Simulation summary

ZnInAl3 [P-1] by PBEsol (remark: doubtful: the cell and its end members may not have kept one structure) => alloy formation enthalpy from the C2/m parent compounds Zn2Al3 and In2Al3 40.43 meV atom⁻¹
Al6In3Zn [P1] by PBE (remark: doubtful: the cell and its end members may not have kept one structure) => alloy formation enthalpy from the C2/m parent compounds Zn2Al3 and In2Al3 2.420 meV atom⁻¹